Compound & Symmetry & Method & Result \\
\hline
Ni$_2$PtCu & Cmmm & r²SCAN & density of states at the Fermi energy including spin-orbit interaction 0.88 per eV per atom; E$_{coh}$ with spin-orbit coupling 4.60 eV/atom \\
BaMnIrAs2 & I-4m2 & r²SCAN & density of states at the Fermi energy including spin-orbit interaction 0.46 per eV per atom \\
K$_2$IrS$_2$ & Immm & r²SCAN & density of states at the Fermi energy including spin-orbit interaction 0.53 per eV per atom; E$_{coh}$ with spin-orbit coupling 3.70 eV/atom \\
TaW4Mo4 & I4/mmm & r²SCAN & density of states at the Fermi energy including spin-orbit interaction 0.40 per eV per atom \\